At the HSE06 with spin-orbit coupling level, half-Heusler IrHfAs shows a separation of the Weyl points nearest the Fermi level by HSE06 of 0.00 Å⁻¹ and a log10 of the conduction electrons per cm³ at 300 K by HSE06 of 17.9.